Al4P3Sb in R3m, +2.4% strain along [0001], no Poisson relaxation; PBEsol; density of states within about 0.2 eV of the Fermi level 0.061 states/eV per atom; energy relative to the unstrained cell 5.731 meV/atom; uniaxial stress, positive in tension 3.417 GPa
In5PAs2Sb2 in C2/m, applied [001]–[010] shear of +2.25%; r²SCAN+SOC; density of states within about 0.2 eV of the Fermi level 0.453 states/eV per atom
V2B3 in Cmcm; SOGGA; density of states within about 0.2 eV of the Fermi level 0.381 states/eV per atom
Pb5C4Ge in I-4; HSE06; density of states within about 0.2 eV of the Fermi level 0.018 states/eV per atom
Ba2SnNbO6 in Fm-3m; N12-SX; density of states within about 0.2 eV of the Fermi level 0.157 states/eV per atom
InScCu2O2Te2 in P4mm, at 10 GPa; LDA; density of states within about 0.2 eV of the Fermi level 0.209 states/eV per atom
TiPtPd in P4/nmm; SG4; density of states within about 0.2 eV of the Fermi level 0.618 states/eV per atom
MoRu3 in P6_3/mmc; HSEsol+SOC; density of states within about 0.2 eV of the Fermi level 0.728 states/eV per atom
TaHf3C4 in Pm-3m; LDA; density of states within about 0.2 eV of the Fermi level 0.197 states/eV per atom
Mg3Ir2ZnSi2 in P3m1; rVV10; density of states within about 0.2 eV of the Fermi level 0.227 states/eV per atom
TaCr7 in I4/mmm; PBEsol; density of states within about 0.2 eV of the Fermi level 0.630 states/eV per atom; shear modulus (Hill average) 112.9 GPa; Young's modulus (Hill average) 296.6 GPa; elastic constant C11 402.7 GPa; elastic constant C12 235.4 GPa; elastic constant C13 157.4 GPa
PtCoO2 in R-3m; SG4; density of states within about 0.2 eV of the Fermi level 0.193 states/eV per atom; mean Fermi velocity 5.954 10⁵ m/s
YRh2Sn in I4/mmm, applied [110]–[001] shear of +4.5%; LDA; density of states within about 0.2 eV of the Fermi level 0.441 states/eV per atom; mean Fermi velocity 4.910 10⁵ m/s
WNi2 in Cmcm; mBEEF; density of states within about 0.2 eV of the Fermi level 0.422 states/eV per atom
HfZrTi2N4 in I4/mmm; WC; density of states within about 0.2 eV of the Fermi level 0.399 states/eV per atom
Hf2Zr3In in P4/mmm; MS-B86bl; density of states within about 0.2 eV of the Fermi level 1.214 states/eV per atom
Cu3Au-type PtNi3, +1% (001) biaxial strain; r2SCAN; density of states within about 0.2 eV of the Fermi level 1.234 states/eV per atom; mean Fermi velocity 2.963 10⁵ m/s; spin polarisation near the Fermi level -74.60 %; largest spin moment on one atom 0.889 μB; energy relative to the unstrained cell 2.233 meV/atom; mean in-plane stress, positive in tension 2.868 GPa
Mn in R-3m, at 10 GPa; HSE06; density of states within about 0.2 eV of the Fermi level 0.815 states/eV per atom; mean Fermi velocity 3.978 10⁵ m/s
Al5N2As3 in R3m, under 3 GPa; HSE06; density of states within about 0.2 eV of the Fermi level 0.028 states/eV per atom
SrMg2Zn2 in C2/m; HSE06; density of states within about 0.2 eV of the Fermi level 0.547 states/eV per atom
CaMg2La in Fm-3m; BLYP; density of states within about 0.2 eV of the Fermi level 1.012 states/eV per atom; mean Fermi velocity 3.288 10⁵ m/s
Nb2CN in Cmc2_1; HSE06; density of states within about 0.2 eV of the Fermi level 0.408 states/eV per atom
Al5N3As2 in R3m, lattice fixed to that of Ga5N3As2; r2SCAN; density of states within about 0.2 eV of the Fermi level 0.087 states/eV per atom
CoPt8 in I4/mmm; r2SCAN (remark: doubtful: two programs disagree under PBEsol); density of states within about 0.2 eV of the Fermi level 1.036 states/eV per atom; largest spin moment on one atom 2.339 μB
NiAu2Si in I4/mmm; PBEsol; density of states within about 0.2 eV of the Fermi level 0.554 states/eV per atom; mean Fermi velocity 5.406 10⁵ m/s
InGaBi2 in I-42d; HSE06; density of states within about 0.2 eV of the Fermi level 0.025 states/eV per atom
MoNbW2C2 in Pm; HSE06; density of states within about 0.2 eV of the Fermi level 0.347 states/eV per atom
TiRuAl2 in Fm-3m; HISS; density of states within about 0.2 eV of the Fermi level 0.595 states/eV per atom; spin polarisation near the Fermi level 78.65 %; largest spin moment on one atom 0.456 μB
MgNi2Sb in Fm-3m; WC; density of states within about 0.2 eV of the Fermi level 0.425 states/eV per atom; mean Fermi velocity 6.153 10⁵ m/s
ScCuSi in P-62m, on the lattice of ScRuSi; SCAN; density of states within about 0.2 eV of the Fermi level 0.589 states/eV per atom
WMo2Pt in P42/mmc; r2SCAN; density of states within about 0.2 eV of the Fermi level 0.891 states/eV per atom
Y2ZrNiCu2Al3 in Amm2; vdW-DF3-opt2; density of states within about 0.2 eV of the Fermi level 0.784 states/eV per atom